r²SCAN+rVV10 gives the reaction Sr(CH3)* + F* → Sr vacancy + SrF(CH3)(g) at a top Sr atom (originally bonded to 7 F) on SrF2 (111) surface (surface unit cell of 1.29 nm²) (remark: not checked against measurements) an energy change on desorption of the etch product of 6.39 eV.
rev-vdW-DF2//r²SCAN+rVV10 predicts that the reaction Ga(hfac)3* → Ga(hfac)3(g) at the added Ga atom (originally bonded to 6 F) on (01-12) surface of GaF3 with one extra GaF3 unit (surface unit cell of 2.01 nm²) (remark: not checked against measurements; a state may be metastable) has an energy change on desorption of the etch product of 1.56 eV.
ωB97M-V//r²SCAN+rVV10 gives the reaction AlI2* + F* → Al vacancy + AlFI2(g) at a top Al atom (originally bonded to 3 O and 3 F) on fluorinated α-Al2O3(0001) with 15.3 F/nm² (surface unit cell of 1.37 nm²) (remark: not checked against measurements) an energy change on desorption of the etch product of 1.64 eV.
HSE06-D3(BJ)//r²SCAN+rVV10 predicts that the reaction Hf(PMe3)2* + 4 F* → Hf vacancy + HfF4(PMe3)2(g) at a top Hf atom (originally bonded to already come out onto the surface, 6.3 Å from its site, and has 6 F) on fluorinated monoclinic HfO2(-111), with 18.3 F per nm² (in a rebuilt form of the surface, 1.31 nm² cell) (remark: not checked against measurements; a state may be metastable; the surface has many rebuilt forms, and lower ones may exist; the surface is metastable, as it has a lower form) has an energy change on desorption of the etch product of 4.17 eV.
r²SCAN+rVV10 predicts that the reaction Zr(OCH3)* + 3 F* → Zr vacancy + ZrF3(OCH3)(g) at a top Zr atom (originally bonded to 6 F) on ZrF4 (β polymorph), (-111) surface (surface unit cell of 1.80 nm²) (remark: not checked against measurements) has an energy change on desorption of the etch product of 3.03 eV.
RPBE//r²SCAN+rVV10 gives the reaction Zn(dmae)2* → Zn vacancy + Zn(dmae)2(g) (dmae = 2-dimethylaminoethoxide) at a top Zn atom (originally bonded to 4 F and 1 O) on F-terminated wurtzite ZnO(10-10) with 11.9 F/nm² (surface unit cell of 1.34 nm²) (remark: not checked against measurements; the surface is metastable, as it has a lower form) an energy change on desorption of the etch product of 1.11 eV.
HSE06-D3(BJ)//r²SCAN+rVV10 gives the reaction Ga(dmae)* + 2 F* → Ga vacancy + GaF2(dmae)(g) (dmae = 2-dimethylaminoethoxide) at a top Ga atom (originally bonded to 3 F and 2 O) on fluorinated β-Ga2O3(010) with 11.6×10¹⁴ F/cm² (surface unit cell of 1.37 nm²) (remark: not checked against measurements; the surface is metastable, as it has a lower form) an energy change on desorption of the etch product of 4.95 eV.
r²SCAN+rVV10 predicts that the reaction Hf(dmae)* + 3 Cl* → Hf vacancy + HfCl3(dmae)(g) (dmae = 2-dimethylaminoethoxide) at a top Hf atom (originally bonded to 4 O and 3 Cl) on chlorinated monoclinic HfO2(-111), with 9.2 Cl per nm² (1.31 nm² cell) (remark: not checked against measurements; includes the strain of a crowded layer; may include a rearrangement of the surface) has an energy change on desorption of the etch product of 2.08 eV.